Calculated properties

| crystal | symmetry | case | functional | surface energy [J/m²] |
|---|---|---|---|---|
| TiWAl4 | Amm2 | (010) face, 5.7 Å slab | SevenNet-l3i5 (machine-learned potential) | 1.96 |
| Li2TaNbO6 | Amm2 | (010) surface, 6.6 Å film | DFT (PBE) | 0.11 |